Computed values

| Formula | Space group | Functional | Lowest zone-center optical phonon frequency (MLIP, imaginary shown as negative) [cm-1] | MLIP highest zone-center phonon frequency without the non-analytical correction [cm-1] | Lowest cell-doubling zone-boundary phonon frequency (MLIP, imaginary modes shown as negative) [cm-1] | Wavenumber of the largest imaginary mode from a machine-learned force field (written as negative, 0 if absent) [cm-1] | Maximum phonon frequency (machine-learning potential) [cm-1] |
|---|---|---|---|---|---|---|---|
| CaSnF4 | Amm2 | a learned potential, harmonic, on a structure that the potential relaxed and DFT didn't | 26 | 375 | -92 | -92 | 430 |